Simulation summary

DFT (r2SCAN) gives HfZrTi₂N₄ (Pmm2) a formation energy of -1.80 eV/atom.
hybrid DFT (HSE06) gives TaGe (Pnma) (remark: doubtful: it includes the strain energy of another functional's geometry) a formation energy of -0.13 eV/atom.
r2SCAN+D3(BJ) predicts that SrIn₂SnO₆ (R3̄) has a formation energy of -2.14 eV/atom.
SCAN+rVV10 gives Sr₃Ga₂O₆ (I4/mmm) a formation energy of -2.74 eV/atom.